With rigid-ion Morse (force field), we obtain for SnSi2O6 [C2] (ε_biax = -1.5% in the (001) plane) a V/N of 14.4 Å^3/atom.

With r²SCAN, we obtain for MgZnSi2O6 [R3] (-2.4% strain applied along the [11-20] axis) a V/N of 8.8 Å^3/atom.

With GGA-PBEsol, we obtain for Cs2LiAlI6 [P4/mmm] (remark: doubtful: the gap is so narrow that the bands may be crossed or inverted) a computed smallest direct gap of 0.489 eV.

With GGA-PBE, we obtain for vanadium dioxide(R) (AFM, alternating (001) planes) a total magnetic moment per atom of 0.00 Bohr magnetons per atom.